According to DD-PBE0 on HSE06 geometries, C on O's site in monoclinic ZrO2 [P21/c] (charge -1, spin 1/2, on the O site with 4 Zr at a mean 2.21 Å, about C1 symmetry, nucleus: Zr with 6 O at 2.05 to 2.31 Å and 1 C at 2.28 Å, 2.28 Å from the atom with the most spin) (remark: this charge is never the stable one) has a ⁹¹Zr quadrupole coupling constant CQ of -21.8 MHz and a net spin within the atom's Voronoi cell of 0.092 electrons.
According to B3LYP-D4/C-PCM, the second transition state for Si-N bond cleavage in the silicon nitride cluster model Si(NH2)2F-NHSiH3 by H3PO4 in water (no further explicit waters, etchant at 1 mol/L, associative path; at this point: H transfer) has a Si–N distance to the leaving group of 1.806 Å and an imaginary frequency magnitude of 1077 1/cm.
At the r²SCAN + harmonic transition-state theory level, O(i) migration in cubic platinum [Fm-3m] (under 1 bar each of H2O and H2, as if the solution stayed dilute and no compound formed) (remark: this method missed its lab check on diffusivities; run without spin, though r2SCAN would give the crystal moments) shows a common logarithm of the permeability coefficient in atoms per metre per second at 100 °C of -52.2, a common logarithm of the permeability coefficient in atoms per metre per second at 400 °C of -19.6 and a common logarithm of the permeability coefficient in atoms per metre per second at 800 °C of -4.3.
At the detailed balance with unit sticking on optB88-vdW//rev-vdW-DF2 level, WOBr3 adsorbed on the W(110) surface (remark: the same calculation in rev-vdW-DF2 missed its lab check on binding energies; a bond is so stretched that an adsorbate may be little more than its pieces; some starts fell apart, so it may be short-lived) shows a log10(kd/s⁻¹) for desorption at 200 °C of -35.3, a log10(kd/s⁻¹) for desorption at 300 °C of -25.8 and a log10(kd/s⁻¹) for desorption at 400 °C of -19.2.
According to transition-state theory on ωB97M-V//r²SCAN+rVV10, the reaction [CH3S]* + HfCp(NMe2)3 → NMe2* + [CH3S]Hf(C5H5)(NMe2)2 (HfCp(NMe2)3 = (cyclopentadienyl)tris(dimethylamido)hafnium) at a full inhibitor layer of methanethiol (bound by MeSH + OH* → CH3S* + H2O; 3.3 per nm²), less one molecule per cell, on amorphous HfO2 with 6.7 OH per 100 Å² of surface (1.19 nm² cell, gas at 10 Pa) (remark: not checked against measurements; one patch of a glass that a learned potential made; with estimated vibrations) has a log10 of the site-normalized net reaction rate in s⁻¹ at 150 °C, with competing channels neglected of -4.4, a log10 of the site-normalized net reaction rate in s⁻¹ at 250 °C, with competing channels neglected of -4.1 and a log10 of the site-normalized net reaction rate in s⁻¹ at 350 °C, with competing channels neglected of -4.2.
According to scalar-relativistic LDA, a single gas-phase pair of neutral Be and Pd atoms (lowest electronic state found, relative to the separate atoms) (remark: not checked against measurements) has an interaction energy ΔE_int at 0.9 Å of 46.69 eV, an interaction energy ΔE_int at 1 Å of 26.55 eV, an interaction energy ΔE_int at 1.1 Å of 14.55 eV, an interaction energy ΔE_int at 1.2 Å of 7.307 eV, an interaction energy ΔE_int at 1.3 Å of 2.873 eV and an interaction energy ΔE_int at 1.4 Å of 0.131 eV.
At the RPBE on r²SCAN geometries level, Mo migration by the vacancy mechanism in TiN [Fm-3m] (on Ti's site, paired with a vacancy of Ti, rich limits set by the pure elements or spontaneous vacancies, ignoring other compounds) (remark: the same calculation in r2SCAN missed its lab check; diffusion in real samples may be far faster) shows an activation energy for diffusion including vacancy formation in the titanium-rich limit of 5.56 eV and an activation energy for diffusion including vacancy formation in the nitrogen-rich limit of 3.79 eV.
According to DFT (r2SCAN), an Cu atom dissolved interstitially in amorphous Si4O5N2 (charge +1, mean over cells) (remark: a learned potential made the glass) has a QTAIM charge of Cu at the start of migration of 0.61 e, an initial-state total magnetic moment for migration of 0 μ_B, a nearest-neighbour distance of Cu in the initial state of migration of 1.88 Å and a host strain energy at the start of the migration path of 0.70 eV.
According to r²SCAN + Boltzmann transport with electron-phonon scattering, monoclinic Hf2CoP [P2_1/m] (axes b < a < c) (remark: this method missed its lab check) has a phonon-limited electrical resistivity at 295 K from the direction-averaged conductivity of 43.3 micro-ohm cm and an electron mean free path at 295 K, ρλ/ρph of 3.47 nm.
According to r²SCAN on r²SCAN+rVV10 geometries, a free-standing (-111) film of 6 cation layers cut from monoclinic (P21/c) ZrO2 (bare, doped with 1 Ge for Zr per 44 Å² cell, dopants in the outermost cation layer) (remark: not checked against measurements) has an energy of solution of germanium from rutile GeO2, forming monoclinic ZrO2 of 0.542 eV per Ge and a change in vacuum-level discontinuity on dopant incorporation (surface near the dopants minus remote surface) of -0.13 eV.
According to ωB97M-V//ωB97X-D3(BJ), the reaction RuH2(PF3)3(g) + e⁻ → RuH2(PF3)2(g) + PF3⁺(g) + 2e⁻ (remark: not checked against measurements) has a minimum energy thermochemically required for the reaction at 0 K of 13.13 eV.
According to scalar-relativistic ωB97M-V, a single gas-phase pair of neutral Cd and Re atoms (lowest electronic state found, classical scattering by the repulsive part of the potential, by centre-of-mass energy) (remark: not checked against measurements) has a momentum transfer cross-section σmt at a collision energy of 100 eV of 5.43 Å², a momentum transfer cross-section σmt at a collision energy of 300 eV of 3.48 Å², a momentum transfer cross-section σmt at a collision energy of 1000 eV of 2.04 Å² and a momentum transfer cross-section σmt at a collision energy of 3000 eV of 1.15 Å².
According to RPBE//r²SCAN+rVV10, the etch step (*Si)SiF3 → *SiF + SiF2(g) (SiF2 leaving; once the site has reacted with 2 F2) on Si(100)-(2×1), with one F on each dimer atom (1.18 nm² cell) (remark: r2SCAN+rVV10 missed its lab check on barriers) has a barrier height of 1.88 eV, a barrier for the reverse step, starting from the adsorbed products of 0.28 eV and an effective activation energy Ea,eff (largest uphill climb from any state to a later one, desorption included) of 1.92 eV.
At the DFT (r2SCAN) level, an O atom (bonded to 3 In; 3.08 Å from the defect) at interstitial H (charge +1; as a hydroxyl; nearest metals In at 2.5 Å, In at 2.7 Å, In at 2.8 Å, Zn at 2.8 Å and In at 2.9 Å) in amorphous In-Ga-Zn oxide (In:Ga:Zn = 2:1:2) (remark: such values missed their lab check; a learned potential made the glass; includes a lasting rearrangement of the glass; the sign means little, as η is near 1) shows a ¹⁷O quadrupolar coupling constant C_Q of 4.10 MHz and an electric field gradient asymmetry parameter of 0.95.
According to transition-state theory on RPBE//r²SCAN+rVV10, the reaction N-AlCl2* + NH3 → N-AlCl(NH2)* + HCl (co-reactant's ligand exchange; following N-H* + AlCl3 → N-AlCl2* + HCl; the grafted Al is bonded to one N and two NH2 of the surface) on β-Si3N4(0001) surface with 6.0 NH2/nm² and 6.0 NH/nm² (1.50 nm² cell) (remark: r2SCAN+rVV10 missed its lab check on barriers; the products lie above the transition state) has a log₁₀ of the rate of crossing the barrier from the gas, per free site, in s⁻¹, at p = 1 Torr and T = 100 °C of -9.8, a log₁₀ of the rate of crossing the barrier from the gas, per free site, in s⁻¹, at p = 1 Torr and T = 200 °C of -7.2, a log₁₀ of the rate of crossing the barrier from the gas, per free site, in s⁻¹, at p = 1 Torr and T = 300 °C of -5.5 and a log₁₀ of the rate of crossing the barrier from the gas, per free site, in s⁻¹, at p = 1 Torr and T = 400 °C of -4.3.
At the hybrid DFT (HSE06) level, an C atom at an interstitial site inside a suspended 2H-MoS2 monolayer (remark: the same atoms are lower as another defect; such values missed their lab check) shows a (0/1-) level relative to the valence band maximum of 2.22 eV, a (0/1-) level's depth below the conduction band minimum of 0.00 eV and a (0/-1) charge transition level relative to the vacuum level of -4.15 eV.